{"formula": "Ba₂GaPt₂", "sg": "No. 15", "xc": "DFT (r2SCAN)", "unscreened Drude plasma frequency ħω_p [eV]": 1.94, "minimum unscreened plasma energy over polarizations [eV]": 1.53, "lowest plasmon energy [eV]": 10.65, "localized surface plasmon resonance quality factor −ε1/ε2 at 633 nm": 0.16, "solar-weighted absorptance of an optically thick sample [%]": 46, "visible light transmission (VLT) through a 10 nm film [%]": 33}
{"formula": "Ag₃S₄Ti", "sg": "No. 121", "xc": "DFT (r2SCAN)", "unscreened Drude plasma frequency ħω_p [eV]": 1.61, "minimum unscreened plasma energy over polarizations [eV]": 1.07, "lowest plasmon energy [eV]": 15.39, "solar-weighted absorptance of an optically thick sample [%]": 72, "visible light transmission (VLT) through a 10 nm film [%]": 63, "hyperbolic bandwidth [eV]": 0.00}